r2SCAN+rVV10 predicts that a homoepitaxial Cu adatom on Cu(110) under 1.5% biaxial tensile strain has a shortest interatomic distance to Cu at the equilibrium adsorption site (lowest in energy) of 2.31 Å, a height above the topmost atom of the clean surface at the most stable adsorption site of 1.09 Å, a net atomic charge from Bader analysis at the most stable site of -0.03 e and an unsigned Hirshfeld spin moment of the adatom in its ground-state adsorption site of 0.00 Bohr magnetons.